Computed values

## Mo8Cr [I4/mmm]
PET-OMat-S (machine-learned potential) results
elastic constant C44: 91.60 GPa
isotropic Poisson ratio (VRH): 0.306
aggregate compressional wave velocity VP: 6.269 km s⁻¹
transverse wave speed cT in a polycrystalline solid: 3.312 km s⁻¹
Debye temperature from elastic constants: 443.4 K

## W5Si3 [No. 15], substitutional Cd impurity at the W site (Cd_W) (6-fold site), 1 out of 20
HISS results
mean density of states in a window of roughly ±0.4 eV centred on EF: 0.394 states/eV per atom

## L1₂-ordered Pt3Ag, substitutional Ir impurity at the Ag site (Ir_Ag), 1 out of 8
r2SCAN+SOC results
mean density of states in a window of roughly ±0.4 eV centred on EF: 0.937 states/eV per atom

## MgAl2Se4 [No. 121], substitutional Br impurity at the Se site (Br_Se), 1 out of 20
HSE06 results
substitutional energy: 1.92 eV

## CaIrP [No. 198]
PBEsol results
calculated band-gap energy: 0.00 eV

## NiAu4 [No. 87]
MACE-MPA-0 (machine-learned potential) results
GH: 26.59 GPa
isotropic Young's modulus in the Voigt–Reuss–Hill (VRH) scheme: 75.07 GPa
elastic constant C11: 170.2 GPa
elastic constant C12: 115.8 GPa
elastic constant C13: 136.8 GPa
elastic constant C33: 159.4 GPa

## NiSn2 [No. 225], neutral missing Sn atom (V_Sn), 24-site supercell, μ_Ni at the Ni-rich limit
PBEsol results
remark: doubtful
formation enthalpy: 0.97 eV

## PtNi2CuAl4 (110) [No. 99], 4.1 Å thick film
r2SCAN results
mean density of states in a window of roughly ±0.2 eV centred on EF: 0.364 states/eV per atom